First-principles data

r²SCAN run on Sn₅SSe₄ in C2/m, #12, (100) surface, 18.1 Å film finished: average nearest-neighbor distance = 2.810 Å, slab thickness between the outermost nuclei = 17.15 Å, shortest nearest-neighbor distance = 2.620 Å
r²SCAN run on TaNi₃ in P6₃/mmc, #194, (0001) surface, 8.5 Å film finished: average nearest-neighbor distance = 2.503 Å, slab thickness between the outermost nuclei = 6.300 Å, shortest nearest-neighbor distance = 2.489 Å
r2SCAN+D3(BJ) run on Bi5SbSe3Te6 in Cm, sheet, 2 layers finished: average nearest-neighbor distance = 2.998 Å, height difference Δz between the highest and lowest atoms = 17.78 Å, average layer-to-layer distance = 10.31 Å
r²SCAN run on monoclinic NiCo₂Se₄, (001) surface, 15.8 Å film finished: average nearest-neighbor distance = 2.320 Å, slab thickness between the outermost nuclei = 15.30 Å, shortest nearest-neighbor distance = 2.218 Å
PBEsol run on MgScZr₂, (110)-oriented film, about 9 Å thick, with Zn for the outermost Mg finished: average nearest-neighbor distance = 2.935 Å, height difference Δz between the highest and lowest atoms = 6.711 Å, nearest-neighbour distance from a substitution site to the rest of the slab = 2.853 Å
PBEsol run on SrAuBi₂, (100)-oriented film, about 7 Å thick (on the ordered crystal's own axes), with Eu for the outermost Sr finished: average nearest-neighbor distance = 3.044 Å, height difference Δz between the highest and lowest atoms = 5.296 Å, nearest-neighbour distance from a substitution site to the rest of the slab = 3.206 Å
HSE06 run on wolframite-type GaTaO4 in P2/c, (001) surface, 9.9 Å film finished: average nearest-neighbor distance = 1.889 Å, slab thickness between the outermost nuclei = 9.087 Å, shortest nearest-neighbor distance = 1.821 Å
PBEsol run on TaAu₂Cu, (110)-oriented film, about 8 Å thick, with Ag for the outermost Au finished: average nearest-neighbor distance = 2.649 Å, height difference Δz between the highest and lowest atoms = 6.231 Å, nearest-neighbour distance from a substitution site to the rest of the slab = 2.652 Å
r²SCAN run on In2AlF6 in C2/m, (010) surface, 14.5 Å film finished: average nearest-neighbor distance = 1.872 Å, slab thickness between the outermost nuclei = 13.17 Å, shortest nearest-neighbor distance = 1.788 Å
r²SCAN run on FePt₅Zn₄ in P4/mmm, #123, (110) surface, 4.0 Å film finished: average nearest-neighbor distance = 2.622 Å, slab thickness between the outermost nuclei = 2.318 Å, shortest nearest-neighbor distance = 2.555 Å
r²SCAN run on fluorite-type AuIn₂, (311) surface, 9.9 Å film finished: average nearest-neighbor distance = 2.794 Å, slab thickness between the outermost nuclei = 9.006 Å, shortest nearest-neighbor distance = 2.728 Å
r²SCAN run on Ti2ZnSn in I4/mmm, (100) surface, 6.0 Å film finished: average nearest-neighbor distance = 2.812 Å, slab thickness between the outermost nuclei = 4.504 Å, shortest nearest-neighbor distance = 2.793 Å
r²SCAN run on AgCd₂GaO₄ in I4̄2m, #121, (100) surface, 7.7 Å film finished: average nearest-neighbor distance = 1.949 Å, slab thickness between the outermost nuclei = 7.348 Å, shortest nearest-neighbor distance = 1.793 Å
r²SCAN run on Zr₂RuZn in P4/mmm, #123, (110) surface, 11.5 Å film finished: average nearest-neighbor distance = 2.772 Å, slab thickness between the outermost nuclei = 9.319 Å, shortest nearest-neighbor distance = 2.665 Å
r²SCAN run on Hg₂SeTe in Pmn2₁, #31, (110) surface, 12.0 Å film finished: average nearest-neighbor distance = 2.595 Å, slab thickness between the outermost nuclei = 11.95 Å, shortest nearest-neighbor distance = 2.467 Å
r²SCAN run on AgCuAl₄ in P3m1, #156, (112̄0) surface, 8.5 Å film finished: average nearest-neighbor distance = 2.613 Å, slab thickness between the outermost nuclei = 7.107 Å, shortest nearest-neighbor distance = 2.397 Å